Calculated properties

[r²SCAN] a-InGaZnO4 at a low density of 5.53 g/cm³, Ga atom (bonded to 5 O; 2.63 Å from the defect) at interstitial H (charge +1; as a hydroxyl; nearest metals In at 2.6 Å, Ga at 2.6 Å, In at 3.0 Å, Ga at 3.0 Å and Zn at 3.5 Å) (remark: such values missed their lab check; a learned potential made the glass; includes a lasting rearrangement of the glass): ⁷¹Ga quadrupole coupling C_Q (eQV_zz/h) = -17.9 MHz, electric-field-gradient (EFG) asymmetry η = 0.59
[ωB97M-V//ωB97X-D3(BJ)] the gas-phase protolysis Ga(CH3)3 + HCl → Ga(CH3)2Cl + CH4 (remark: this method missed its lab check on activation energies): enthalpy of activation at 298 K (singlet pathway, from separated reactants) = 17.6 kJ/mol